[r2SCAN] MgCdZnO3 (P3m1), +2% biaxial strain parallel to (11-20), zero out-of-plane strain: CBM effective mass = 0.22 m_e
[PBEsol] Cu6GaPb (Pmm2), -3% uniaxial strain along [100], other dimensions held: average nearest-neighbor distance = 2.530 Å, shortest bond length from Ga to its first coordination sphere = 2.532 Å, longest Ga bond length in the first coordination shell = 2.817 Å
[PBEsol] RuPtO4 (Cmmm), +1.5% axial strain in the [010] direction: a-axis lattice constant = 6.365 Å, unit-cell edge length b = 6.461 Å, lattice parameter c = 3.116 Å, calculated density = 9.333 g/cm3, average nearest-neighbor distance = 1.957 Å, shortest bond length from Pt to its first coordination sphere = 2.001 Å
[PET-OMAD-S (machine-learned potential)] ZrTaGe2 (Pmm2): volume = 17.6 Å³ per atom